BiSbTe3 [P21/m] / HSE06 / computed direct band gap 0.912 eV
Sc4Se5S [Fdd2] / vdW-DF3-opt2 (remark: doubtful: it includes the strain energy of another functional's geometry) / Sc2S3–Sc2Se3 mixing energy (Fddd endmembers as reference) 2.479 meV per atom
MnAl [Pm-3m] / r2SCAN / density of states within about 0.2 eV of the Fermi energy 0.513 states/eV per atom / mean magnitude of the group velocity on the Fermi surface 5.590 10⁵ m/s / spin polarization near the Fermi level -38.59 % / largest atomic spin magnetic moment 3.327 μ_B [measured: MnAl (τ, P4/mmm): ordered moment = 1.94 μB (for Mn)]
Pd5SnAs [P4/mmm] / PBEsol (remark: without LO-TO splitting) / highest Γ-point phonon frequency 237 1/cm
Ca3NSb [P63/mmc] / r2SCAN / formation energy per atom -1.23 eV per atom
YAg2Zn2 [I4/mmm] / SG4 / bulk modulus B0 90 GPa
W2MoGeC4 [P3m1], biaxially strained by +1% in the (11-20) plane / mBEEF / density of states within about 0.2 eV of the Fermi energy 0.483 states/eV per atom
In2SSe2 [R-3m] / r2SCAN / computed direct band gap 0.997 eV